Calculated properties

Calculations on Na_Sr in Y2SrO4 (Cmcm, #63) (25% Na) with MN15-L yield a net μ_spin per cell of 1 μ_B and a largest atomic spin magnetic moment of 0.182 μ_B.